At the r2SCAN level, the (110) surface of BiMn7O12 (Im-3) (ending in 2 O over O, BiMn3, O, 2 O, 2 O and Mn4O and, on the other side, ending in 2 O over Mn4O) shows a mean E_surf of 1.00 J/m² and an azimuthally averaged mean surface stress (tensile > 0) of 2.8 N/m.
According to r2SCAN, A15 Mo3Al(111) surface (terminated by 3 Mo, with Al beneath and, on the other side, Al-terminated, with 3 Mo beneath) has a mean E_surf of 3.32 J/m² and an azimuthally averaged mean surface stress (tensile > 0) of 2.3 N/m.
At the r2SCAN+U level, Sr3NiPtO6(01-12) surface (R-3c, #167) (O-terminated, with Sr beneath and, on the other side, O-terminated, with SrNi beneath) shows a mean E_surf of 1.21 J/m², an energy of the lowest unoccupied surface state below the CBM of 1.76 eV and an azimuthally averaged mean surface stress (tensile > 0) of 0.7 N/m.
At the r2SCAN level, the (001) surface of Y2AlGe3 (Pnma) (ending in Y over Al and, on the other side, ending in Ge over Ge and Y) shows a mean E_surf of 0.97 J/m² and an azimuthally averaged mean surface stress (tensile > 0) of 2.0 N/m.
According to r2SCAN, CaCrNiAs2(101) surface (I-4m2, #119) (As-terminated, with Ni beneath and, on the other side, As-terminated, with Cr beneath) has a mean E_surf of 0.91 J/m² and an azimuthally averaged mean surface stress (tensile > 0) of 0.4 N/m.
At the r2SCAN level, perovskite LaPdO3(010) surface (terminated by half a layer of O, with Pd beneath and, on the other side, terminated by half a layer of O, with LaO beneath) shows a mean E_surf of 1.48 J/m² and an azimuthally averaged mean surface stress (tensile > 0) of 1.4 N/m.
At the r2SCAN level, CuAlGeS4(001) surface (I-4, #82) (Ge-terminated, with 2 S beneath and, on the other side, terminated by 2 S, with CuAl beneath) shows a mean E_surf of 0.73 J/m², an E − E_VBM of occupied surface states of 0.34 eV, an energy of the lowest unoccupied surface state below the CBM of 0.58 eV and an azimuthally averaged mean surface stress (tensile > 0) of 1.1 N/m.
According to r2SCAN+rVV10, ordered Mg0.5Cd0.5Se(10-14) surface (R3m, #160) (terminated by half a layer of MgCd, with 2 Se beneath) has a mean E_surf of 0.74 J/m², an E − E_VBM of occupied surface states of 0.34 eV and an azimuthally averaged mean surface stress (tensile > 0) of -0.3 N/m.
According to r2SCAN, Sc2Rh4InAl(001) surface (P4/mmm, #123) (ScIn-terminated, with 2 Rh beneath and, on the other side, terminated by 2 Rh, with ScAl beneath) has a mean E_surf of 2.12 J/m² and an azimuthally averaged mean surface stress (tensile > 0) of 2.8 N/m.
According to r2SCAN, MgHfRhIr(100) surface (F-43m, #216) (RhIr-terminated, with MgHf beneath and, on the other side, MgHf-terminated, with RhIr beneath) has a mean E_surf of 2.72 J/m² and an azimuthally averaged mean surface stress (tensile > 0) of 1.3 N/m.
At the r2SCAN+U level, Y2MnCrO6(10-1) surface (P2_1/c, #14) (terminated by 2 O, with O beneath) shows a mean E_surf of 1.48 J/m² and an azimuthally averaged mean surface stress (tensile > 0) of 1.2 N/m.
According to r2SCAN+rVV10, Ba2SnSbSe5(132) surface (Cmc2_1, #36) (Sn-terminated, with Se beneath and, on the other side, Se-terminated, with BaSb beneath) has a mean E_surf of 0.38 J/m² and an azimuthally averaged mean surface stress (tensile > 0) of 0.4 N/m.
At the r2SCAN level, La2NiIrZn4(100) surface (Amm2, #38) (terminated by half a layer of Zn, with LaNi beneath and, on the other side, terminated by half a layer of Zn, with Zn and LaIr beneath) shows a mean E_surf of 1.24 J/m² and an azimuthally averaged mean surface stress (tensile > 0) of 0.7 N/m.
At the r2SCAN level, the (0001) surface of Ca2Pd3In (R-3m) (ending in In over Ca and, on the other side, ending in Ca over 3 Pd) shows a mean E_surf of 1.13 J/m² and an azimuthally averaged mean surface stress (tensile > 0) of 2.1 N/m.
At the r2SCAN level, Al2SiO(110) surface (I-42d, #122) (SiO-terminated, with Al beneath and, on the other side, Al-terminated, with Al beneath) shows a mean E_surf of 0.72 J/m² and an azimuthally averaged mean surface stress (tensile > 0) of -0.1 N/m.
At the r2SCAN level, Sr3MoN4(100) surface (C2/c, #15) (N-terminated, with N and Sr beneath) shows a mean E_surf of 0.94 J/m², an E − E_VBM of occupied surface states of 0.47 eV, an energy of the lowest unoccupied surface state below the CBM of 0.50 eV and an azimuthally averaged mean surface stress (tensile > 0) of -0.4 N/m.
According to r2SCAN, the (001) surface of La2Ni3 (Cmce) (ending in half a plane of La over Ni and, on the other side, ending in half a plane of La over 2 Ni) has a mean E_surf of 1.08 J/m² and an azimuthally averaged mean surface stress (tensile > 0) of 1.9 N/m.
According to r2SCAN, RbGd2CuS4(001) surface (Cmcm, #63) (RbCuS-terminated, with S beneath and, on the other side, S-terminated, with Gd beneath) has a mean E_surf of 0.52 J/m², an E − E_VBM of occupied surface states of 0.21 eV and an azimuthally averaged mean surface stress (tensile > 0) of 0.2 N/m.
According to r2SCAN, Ta2AuAl(101) surface (I4/mmm, #139) (Au-terminated, with Ta beneath and, on the other side, Ta-terminated, with Al beneath) has a mean E_surf of 2.64 J/m² and an azimuthally averaged mean surface stress (tensile > 0) of 3.0 N/m.
According to r2SCAN, NbW4Mo3(011) surface (Pmmm, #47) (WMo-terminated, with WMo and NbW beneath and, on the other side, WMo-terminated, with NbW beneath) has a mean E_surf of 3.66 J/m² and an azimuthally averaged mean surface stress (tensile > 0) of 2.8 N/m.
At the r2SCAN level, orthorhombic strontium metaplumbate(010) surface (Pnma, #62) (O-terminated, with Pb beneath and, on the other side, SrO-terminated, with O beneath) shows a mean E_surf of 1.05 J/m², an energy of the lowest unoccupied surface state below the CBM of 0.39 eV and an azimuthally averaged mean surface stress (tensile > 0) of 1.0 N/m.
At the r2SCAN level, Mo5B2P(101) surface (I4/mcm, #140) (terminated by half a layer of Mo, with P beneath and, on the other side, terminated by half a layer of Mo, with B beneath) shows a mean E_surf of 2.91 J/m² and an azimuthally averaged mean surface stress (tensile > 0) of 2.5 N/m.
At the r2SCAN level, CuRhSiS4(101) surface (Imma, #74) (Si-terminated, with Cu beneath and, on the other side, Cu-terminated, with 3 S beneath) shows a mean E_surf of 0.91 J/m² and an azimuthally averaged mean surface stress (tensile > 0) of 0.0 N/m.
At the r2SCAN level, NiIr2(011) surface (Immm, #71) (Ir-terminated, with Ir beneath and, on the other side, Ni-terminated, with Ir beneath) shows a mean E_surf of 2.73 J/m² and an azimuthally averaged mean surface stress (tensile > 0) of 1.9 N/m.
According to r2SCAN, ScPtSn(11-22) surface (P-62c, #190) (terminated by half a layer of Pt, with Pt and Sn beneath and, on the other side, terminated by half a layer of Pt, with ScPt beneath) has a mean E_surf of 1.22 J/m² and an azimuthally averaged mean surface stress (tensile > 0) of 1.8 N/m.
According to r2SCAN, the (111) surface of Sr8Al7 (P213) (ending in 3 Al over 3 Sr and, on the other side, ending in 3 Al over 3 Al and 3 Sr) has a mean E_surf of 0.66 J/m² and an azimuthally averaged mean surface stress (tensile > 0) of 0.1 N/m.
At the r2SCAN level, the (20-21) surface of ZrFe6P4 (P-6m2) (ending in P over 2 P and, on the other side, ending in FeP over Fe) shows a mean E_surf of 1.63 J/m² and an azimuthally averaged mean surface stress (tensile > 0) of 0.2 N/m.
At the r2SCAN level, europium aluminium borate(110) surface (C2, #5) (O-terminated, with O and Al beneath and, on the other side, O-terminated, with O, B and EuO beneath) shows a mean E_surf of 0.94 J/m² and an azimuthally averaged mean surface stress (tensile > 0) of 2.9 N/m.
At the r2SCAN+U level, Cs2KCoF6(001) surface (Immm, #71) (terminated by half a layer of Cs, with F beneath) shows a mean E_surf of 0.43 J/m², an E − E_VBM of occupied surface states of 0.21 eV and an azimuthally averaged mean surface stress (tensile > 0) of 0.2 N/m.
According to r2SCAN, ZrAu2(101) surface (I4/mmm, #139) (terminated by half a layer of Au, with Zr beneath and, on the other side, terminated by half a layer of Au, with Au beneath) has a mean E_surf of 1.77 J/m² and an azimuthally averaged mean surface stress (tensile > 0) of 1.1 N/m.
At the r2SCAN level, the (101) surface of YMnRuSi2 (I-4m2) (ending in half a plane of Y over Mn and, on the other side, ending in half a plane of Y over Ru) shows a mean E_surf of 2.20 J/m² and an azimuthally averaged mean surface stress (tensile > 0) of 0.6 N/m.
At the r2SCAN level, CuNiCr4Se8(110) surface (F-43m, #216) (Cr2Se4-terminated, with CuNiCr2Se4 beneath and, on the other side, CuNiCr2Se4-terminated, with Cr2Se4 beneath) shows a mean E_surf of 0.83 J/m² and an azimuthally averaged mean surface stress (tensile > 0) of 0.3 N/m.